Computed values

Ba₂LaGaSe₅ (space group P-1) by r²SCAN+rVV10 and r²SCAN => strongest infrared line 138 cm-1, strongest infrared line's intensity 368 km/mol, total infrared intensity 1834 km/mol, highest polar longitudinal frequency 280 cm-1
MoTeS (space group R3m) by r²SCAN+rVV10 and r²SCAN => strongest infrared line 164 cm-1, strongest infrared line's intensity 76.5 km/mol, total infrared intensity 162 km/mol, highest polar longitudinal frequency 417 cm-1
K₃GdF₆ (space group P2₁/c) by r²SCAN and HSE06 => strongest infrared line 347 cm-1, strongest infrared line's intensity 317 km/mol, total infrared intensity 1895 km/mol, highest polar longitudinal frequency 441 cm-1
CsAsF₆ (space group R-3) by DFT (r2SCAN) => strongest infrared line 672 cm-1, strongest infrared line's intensity 659 km/mol, total infrared intensity 1443 km/mol, highest polar longitudinal frequency 722 cm-1
Ag₂FeAlO₄ (space group P-3m1) by r²SCAN+U and PBEsol+U => strongest infrared line 347 cm-1, strongest infrared line's intensity 1874 km/mol, total infrared intensity 5747 km/mol, highest polar longitudinal frequency 768 cm-1
Pr2Fe2O3S2 (space group I4/mmm) by r²SCAN and HSE06 => strongest infrared line 356 cm-1, strongest infrared line's intensity 2364 km/mol, total infrared intensity 7331 km/mol, highest polar longitudinal frequency 567 cm-1
Na₃Co(CO₃)₂Cl (space group Fd-3) by r²SCAN+U and HSE06 => strongest infrared line 1421 cm-1, strongest infrared line's intensity 3825 km/mol, total infrared intensity 7651 km/mol, highest polar longitudinal frequency 1512 cm-1
Sr₂BiInO₆ (space group P2₁/c) by DFT (r2SCAN) => strongest infrared line 257 cm-1, strongest infrared line's intensity 948 km/mol, total infrared intensity 6999 km/mol, highest polar longitudinal frequency 638 cm-1
CuMg(SO₄)₂ (space group P2₁/c) by r²SCAN and HSE06 => strongest infrared line 1199 cm-1, strongest infrared line's intensity 1513 km/mol, total infrared intensity 8226 km/mol, highest polar longitudinal frequency 1295 cm-1
BaSrVS4 (space group P21/m) by r²SCAN+U+rVV10 and HSE06 => strongest infrared line 408 cm-1, strongest infrared line's intensity 637 km/mol, total infrared intensity 2508 km/mol, highest polar longitudinal frequency 500 cm-1
CuZn2InSe4 (space group I-42m) by DFT (r2SCAN) => strongest infrared line 195 cm-1, strongest infrared line's intensity 541 km/mol, total infrared intensity 1250 km/mol, highest polar longitudinal frequency 234 cm-1
LaYS₃ (space group Pnma) by r²SCAN+rVV10 and r²SCAN => strongest infrared line 195 cm-1, strongest infrared line's intensity 366 km/mol, total infrared intensity 3014 km/mol, highest polar longitudinal frequency 367 cm-1
RbMnO₄ (space group Pnma) by DFT (r2SCAN) => strongest infrared line 964 cm-1, strongest infrared line's intensity 460 km/mol, total infrared intensity 1422 km/mol, highest polar longitudinal frequency 1027 cm-1
double perovskite LiLa₂TaO₆ by DFT (r2SCAN) => strongest infrared line 271 cm-1, strongest infrared line's intensity 1229 km/mol, total infrared intensity 10028 km/mol, highest polar longitudinal frequency 658 cm-1
FeGa₂S₄ (space group I-42m) by r²SCAN and HSE06 => strongest infrared line 324 cm-1, strongest infrared line's intensity 1218 km/mol, total infrared intensity 1984 km/mol, highest polar longitudinal frequency 399 cm-1
Hf(CN₂)₂ (space group Pbcn) by DFT (r2SCAN) => strongest infrared line 2116 cm-1, strongest infrared line's intensity 9761 km/mol, total infrared intensity 18485 km/mol, highest polar longitudinal frequency 2301 cm-1
C₃H₄AgN₃ (space group Pna2₁) by r²SCAN+rVV10 and r²SCAN => strongest infrared line 1479 cm-1, strongest infrared line's intensity 77.4 km/mol, total infrared intensity 738 km/mol, highest polar longitudinal frequency 3262 cm-1
KAsSe2 (space group Cc) by r²SCAN+rVV10 and r²SCAN => strongest infrared line 197 cm-1, strongest infrared line's intensity 121 km/mol, total infrared intensity 428 km/mol, highest polar longitudinal frequency 296 cm-1
RbCu₂TaSe₄ (space group Ama2) by r²SCAN+rVV10 and r²SCAN => strongest infrared line 290 cm-1, strongest infrared line's intensity 79.0 km/mol, total infrared intensity 394 km/mol, highest polar longitudinal frequency 297 cm-1
21R-SiC by DFT (r2SCAN) => strongest infrared line 800 cm-1, strongest infrared line's intensity 1691 km/mol, total infrared intensity 2583 km/mol, highest polar longitudinal frequency 978 cm-1 [observed: SiC (3C, F-43m): zone-centre LO phonon = 972.7 cm⁻¹ (Raman scattering)]
C24H20BRb (space group I-42m) by r²SCAN+rVV10 and r²SCAN => strongest infrared line 758 cm-1, strongest infrared line's intensity 290 km/mol, total infrared intensity 1821 km/mol, highest polar longitudinal frequency 3168 cm-1
Y2TeSe2 (space group Immm) by r²SCAN+rVV10 and r²SCAN => strongest infrared line 185 cm-1, strongest infrared line's intensity 670 km/mol, total infrared intensity 1788 km/mol, highest polar longitudinal frequency 261 cm-1
TlAlF₄ (space group C2/c) by DFT (r2SCAN) => strongest infrared line 649 cm-1, strongest infrared line's intensity 624 km/mol, total infrared intensity 2096 km/mol, highest polar longitudinal frequency 767 cm-1
ZnAl₂O₄ spinel by DFT (r2SCAN) => strongest infrared line 483 cm-1, strongest infrared line's intensity 3028 km/mol, total infrared intensity 4932 km/mol, highest polar longitudinal frequency 830 cm-1